Computed values

TaNbN2 (Imm2), (100) surface, 7.4 Å film; rev-vdW-DF2; DOS within ~0.2 eV of EF 0.522 states/eV per atom
palladium (Pd) (Fm-3m, no. 225), (001) surface plane, 9.7 Å film; rVV10; DOS within ~0.2 eV of EF 2.059 states/eV per atom